Computed values

Q: What does rev-vdW-DF2 give for Me-amd adsorbed on Ru(0001) (Me-amd: N,N'-dimethylacetamidinate)?
A: The Bader charge on the adsorbate (net) is -0.35 e, the work function change upon adsorption at one adsorbate per 1.02 nm² is -1.52 eV and the highest-frequency harmonic mode of the adsorbate is 3068 1/cm.

Task: estimate the r²SCAN+rVV10 result for H2S adsorbed on bare Pt(111) (coverage 0.94 per nm², intact).
Answer: Bader charge on the adsorbate (net, positive for electron loss) 0.30 e and work function change upon adsorption -0.84 eV

Q: What does rev-vdW-DF2 give for atomic H adsorbed on Al/Ni-terminated NiAl(110) precovered with 6.4 CN per nm² (A = 0.94 nm²)?
A: The Bader charge on the adsorbate (net) is -0.33 e, the adsorption-induced work function change is -0.18 eV and the highest-frequency harmonic mode of the adsorbate is 1245 1/cm.

Task: estimate the r²SCAN+rVV10 result for SiH2(NEt2)2 adsorbed on Si(100)-(2×1), with one Cl on each dimer atom (intact molecule, surface coverage 0.42 nm^-2).
Answer: Bader charge on the adsorbate (net, positive for electron loss) 0.02 e and adsorbate-induced shift of the vacuum level -0.10 eV

Q: What does rev-vdW-DF2 give for Nb(N(CH$_{3}$)$_{2}$)4* on Si-terminated NbSi$_{2}$(10-12)?
A: The Bader charge on the adsorbate (net) is -0.53 e, the work function change upon adsorption at one adsorbate per 2.05 nm² is -1.33 eV and the highest-frequency harmonic mode of the adsorbate is 3055 1/cm.

Task: estimate the rev-vdW-DF2 result for SiClN(C(CH$_{3}$)(NCH$_{3}$))(CH$_{3}$) adsorbed on the mixed Co/Si-terminated CoSi(100) surface.
Answer: Bader charge on the adsorbate (net) -0.24 e, work function change upon adsorption at one adsorbate per 1.17 nm² -1.05 eV and highest-frequency harmonic mode of the adsorbate 3083 1/cm

Task: estimate the r²SCAN+rVV10 result for pyridine adsorbed on bare monoclinic WO3(001) (intact molecule, surface coverage 0.92 nm^-2).
Answer: Bader charge on the adsorbate (net, positive for electron loss) 0.14 e and adsorbate-induced shift of the vacuum level -1.30 eV

Q: What does rev-vdW-DF2 give for CCN/t-WSi$_{2}$(112) (Si-terminated)?
A: The Bader charge on the adsorbate (net) is -2.38 e, the work function change upon adsorption at one adsorbate per 1.24 nm² is 0.23 eV and the highest-frequency harmonic mode of the adsorbate is 1641 1/cm.

Q: What does rev-vdW-DF2 give for adsorbed CHCF$_{2}$ on Ir(111)?
A: The Bader charge on the adsorbate (net) is -0.41 e, the work function change upon adsorption at one adsorbate per 1.03 nm² is 0.18 eV and the highest-frequency harmonic mode of the adsorbate is 2962 1/cm.

Task: estimate the r²SCAN+rVV10 result for SiMe2(NMe2)2 adsorbed on bare rutile TiO2(110) (coverage 0.87 per nm², intact).
Answer: Bader charge on the adsorbate (net, positive for electron loss) 0.18 e and adsorbate-induced shift of the vacuum level -1.35 eV

Task: estimate the r²SCAN+rVV10 result for OH adsorbed on 4H-SiC(0001), with one OH on each top Si atom (intact molecule, surface coverage 1.02 nm^-2) (remark: a self-trapped state could be lower; the gap nearly closes, so it's sensitive to the cell and method; an idealized termination; at best metastable, as a reacted form is lower in r2SCAN+rVV10).
Answer: Bader charge on the adsorbate (net, positive for electron loss) -0.68 e, adsorbate-induced shift of the vacuum level 0.57 eV and adsorbate spin magnetic moment from Hirshfeld partitioning (absolute value) 0.00 Bohr magnetons

Task: estimate the rev-vdW-DF2 result for EtCp adsorbed on Co/Si-terminated CoSi2(110).
Answer: Bader charge on the adsorbate (net) -0.58 e, work function change upon adsorption at one adsorbate per 1.21 nm² -0.73 eV and highest-frequency harmonic mode of the adsorbate 3119 1/cm

Q: What does rev-vdW-DF2 give for cyclo-C(O)CCHCHCHCCH$_{2}$CH$_{2}$ adsorbed on Rh(211)?
A: The Bader charge on the adsorbate (net) is -0.68 e, the work function change upon adsorption at one adsorbate per 1.07 nm² is -0.97 eV and the highest-frequency harmonic mode of the adsorbate is 3048 1/cm.

Q: What does rev-vdW-DF2 give for adsorbed CHCHCHCHCHCH on W(110)?
A: The Bader charge on the adsorbate (net) is -2.23 e, the work function change upon adsorption at one adsorbate per 1.14 nm² is -0.74 eV and the highest-frequency harmonic mode of the adsorbate is 3033 1/cm.

Task: estimate the r²SCAN+rVV10 result for SiMe3(NMe2) adsorbed on α-cristobalite SiO2(101) with 4.9 F per nm² (intact molecule, surface coverage 0.61 nm^-2).
Answer: Bader charge on the adsorbate (net, positive for electron loss) 0.11 e and adsorbate-induced shift of the vacuum level -1.04 eV

Q: What does r²SCAN+rVV10 give for trisilylamine adsorbed on TiN(111), with a full layer of O in the places of the next N, and H on one O in three (intact molecule, surface coverage 1.08 nm^-2) (remark: an idealized termination)?
A: The Bader charge on the adsorbate (net, positive for electron loss) is 0.06 e and the work function change upon adsorption is -0.01 eV.

Task: estimate the r²SCAN+rVV10 result for HNO$_{3}$/hydroxylated α-Al$_{2}$O$_{3}$(0001), bridging OH density 15.3 nm⁻² (intact molecule, surface coverage 0.73 nm^-2).
Answer: Bader charge on the adsorbate (net, positive for electron loss) -0.11 e and adsorbate-induced shift of the vacuum level 0.96 eV

Q: What does r²SCAN+rVV10 give for RuCp2 adsorbed on aminated monoclinic HfO2(001), with 3.8 bridging NH2 and 3.8 bridging OH per nm² (intact molecule, surface coverage 0.95 nm^-2) (remark: the surface is metastable, as it has a lower form)?
A: The Bader charge on the adsorbate (net, positive for electron loss) is 0.00 e and the adsorbate-induced shift of the vacuum level is -0.17 eV.

Q: What does rev-vdW-DF2 give for adsorbed MoN on Mo(111)?
A: The Bader charge on the adsorbate (net) is -0.84 e, the work function change upon adsorption at one adsorbate per 1.2 nm² is 0.10 eV and the highest-frequency harmonic mode of the adsorbate is 589 1/cm.

Q: What does r²SCAN+rVV10 give for GeH$_{4}$ on clean Si$_{0.5}$Ge$_{0.5}$(100)-p(2×2) with buckled dimers (intact molecule, surface coverage 0.82 nm^-2) (remark: one random arrangement of the alloy)?
A: The Bader charge on the adsorbate (net, positive for electron loss) is -0.02 e and the adsorbate-induced shift of the vacuum level is -0.43 eV.

Q: What does r²SCAN+rVV10 give for N$_{2}$H$_{4}$ on θ-TaN(0001) with a full NH layer in place of the next N layer (intact molecule, surface coverage 1.12 nm^-2) (remark: an idealized termination)?
A: The Bader charge on the adsorbate (net, positive for electron loss) is 0.00 e and the work function change upon adsorption is -0.29 eV.

Task: estimate the r²SCAN+rVV10 result for NH2 adsorbed on Ge(100)-(2×1), with one Cl on each dimer atom (coverage 0.78 per nm², intact) (remark: at best metastable, as a reacted form is lower in r2SCAN+rVV10; a bond of the surface opens).
Answer: Bader charge on the adsorbate (net, positive for electron loss) -0.48 e, adsorbate-induced shift of the vacuum level -0.18 eV and adsorbate spin magnetic moment from Hirshfeld partitioning (absolute value) 0.00 Bohr magnetons

Task: estimate the r²SCAN+rVV10 result for O3 adsorbed on a free monolayer of WSe2 (coverage 0.66 per nm², intact) (remark: the gap nearly closes, so it's sensitive to the cell and method).
Answer: Bader charge on the adsorbate (net, positive for electron loss) -0.20 e and adsorbate-induced shift of the vacuum level 0.18 eV

Q: What does r²SCAN+rVV10 give for NH$_{3}$ on unpassivated RuAl(110) (intact molecule, surface coverage 1.00 nm^-2)?
A: The Bader charge on the adsorbate (net, positive for electron loss) is 0.12 e and the work function change upon adsorption is -0.90 eV.

Task: estimate the rev-vdW-DF2 result for Ta(CH$_{3}$)$_{2}$Cl$_{2}$* on Si-terminated TaSi$_{2}$(10-12) (remark: the surface itself rearranges; some starts fell apart, so it may be short-lived).
Answer: Bader charge on the adsorbate (net) -0.68 e, work function change upon adsorption at one adsorbate per 1.53 nm² 0.01 eV and highest-frequency harmonic mode of the adsorbate 3018 1/cm

Task: estimate the rev-vdW-DF2 result for SiBrI bound to the Si-terminated (210) face of TiSi (unit cell with b < c < a).
Answer: Bader charge on the adsorbate (net) -0.60 e, work function change upon adsorption at one adsorbate per 0.97 nm² 0.04 eV and highest-frequency harmonic mode of the adsorbate 318 1/cm

Task: estimate the r²SCAN+rVV10 result for Ta(NMe2)5 adsorbed on bare bixbyite Y2O3(111) (intact molecule, surface coverage 0.52 nm^-2).
Answer: Bader charge on the adsorbate (net, positive for electron loss) -0.23 e and adsorbate-induced shift of the vacuum level -0.16 eV

Task: estimate the r²SCAN+rVV10 result for SiCl$_{4}$ on unpassivated NiO(100) (intact molecule, surface coverage 0.73 nm^-2) (remark: no Hubbard U).
Answer: Bader charge on the adsorbate (net, positive for electron loss) 0.15 e, adsorbate-induced shift of the vacuum level 0.49 eV and adsorbate spin magnetic moment from Hirshfeld partitioning (absolute value) 0.00 Bohr magnetons

Task: estimate the rev-vdW-DF2 result for Rh(CH3NC(CH2)NCH3)(CO)2 adsorbed on Si-terminated MnP-type RhSi(011) (axes b < a < c).
Answer: Bader charge on the adsorbate (net) -1.45 e, work function change upon adsorption at one adsorbate per 1.58 nm² -0.18 eV and highest-frequency harmonic mode of the adsorbate 3046 1/cm

Q: What does r²SCAN+rVV10 give for Mo(NMe2)4 adsorbed on β-Si3N4(0001) with 6.0 NH2 and 6.0 NH per nm² (intact molecule, surface coverage 0.67 nm^-2)?
A: The Bader charge on the adsorbate (net, positive for electron loss) is -0.01 e and the adsorbate-induced shift of the vacuum level is 0.07 eV.

Task: estimate the r²SCAN+rVV10 result for YCp3 adsorbed on bare Cu(111) (intact molecule, surface coverage 1.14 nm^-2).
Answer: Bader charge on the adsorbate (net, positive for electron loss) 0.07 e and work function change upon adsorption -1.49 eV